2H-stacked WSe2 (P63/mmc) in which nitrogen substitutes for 1.56% of the selenium atoms (impurity density 5.0×10²⁰ cm⁻³), layered crystal in bulk form, neutral dopant superlattice, r2SCAN+rVV10 cell parameters of the undoped host, SOC excluded
functional: LAK on r²SCAN+rVV10 geometries
remark: not checked against measurements; its carriers are neither clearly free nor bound; the valence band edge is ill-defined
energy of the lowest minority-spin VBM-derived level relative to the undoped VBM: -0.464 eV
VBM spectral weight in the lowest of its split levels (minority spin): 25 %
minority-spin VB edge shift (doped − undoped), second-lowest split level: 0.255 eV
spectral weight of the second-lowest minority-spin level derived from the valence-band edge: 72 %

NH2/NH-terminated β-Si3N4(0001) with 6.0 NH2 nm⁻² and 6.0 NH nm⁻², C atom (bonded to 3 H and Al; one of 2 alike) of intact adsorbed AlMe2Cl, areal coverage of 0.67 per square nanometer
functional: r²SCAN ΔSCF on r²SCAN+rVV10 geometries
remark: its lab check passed, but had no case like this
C 1s core-electron binding energy (CEBE) from the adsorbate-free substrate's vacuum level on a scale anchored to one measured line: 287.18 eV

2H-WSe2 in P63/mmc, K_W center
functional: r²SCAN+rVV10
nearest-neighbour K–Se distance, charge state 0: 2.71 angstrom
displacement of K from the lattice site in charge state 0: 0.33 angstrom

B4 ZnO, Sn_Zn–V_Zn pair, charge +1, spin 1/2, about C1 symmetry, nucleus: Zn with 4 O at 1.94 to 2.00 Å, 2.0 Å from the atom with the most spin
functional: r²SCAN on HSE06 geometries
CQ(⁶⁷Zn): 12.2 MHz
Voronoi atomic spin population ρ: 0.013 electrons

Ru atom dissolved interstitially in amorphous Si2N2O, charge state q = +3, lowest-energy site per supercell, averaged over supercells
functional: r²SCAN
remark: a learned potential made the glass; the guest binds to a flaw of the glass in some cells
Bader charge of Ru: 1.14 e
total magnetization: 1.7 μ_B

Mo in Im-3m, W on Mo's site
functional: r²SCAN
remark: the same calculation in PBEsol missed its lab check
elastic dipole P, with Pij = P δij (positive for expansion of the host): 0.5 eV

As adatom on bare InAs(110)
functional: transition-state theory on rev-vdW-DF2 with r²SCAN+rVV10's prefactor
remark: the same calculation in r2SCAN+rVV10 missed its lab check on barriers; probably depends on the cell's size
k_hop per path along the easiest direction (T = 25 °C): 74 s⁻¹
k_hop per path along the easiest direction (T = 100 °C): 10000 s⁻¹
k_hop per path along the easiest direction (T = 250 °C): 2.9e+06 s⁻¹
k_hop per path along the easiest direction (T = 400 °C): 6.6e+07 s⁻¹

hydrolysis of the Si–O bond in the SiO2 cluster model Si(OH)3-OSiH3 by H2O in aqueous solution, associative mechanism, in pure water, 4 extra water molecules treated explicitly
functional: PBE0-D3(BJ)/SMD//B3LYP-D4
remark: this method missed its lab check
activation free energy at 25 °C (largest rise from the reactants or any earlier minimum): 80.2 kJ/mol
log10 of the reaction rate per bond in 1/s from the Eyring equation for pure water at 25 °C: -1.2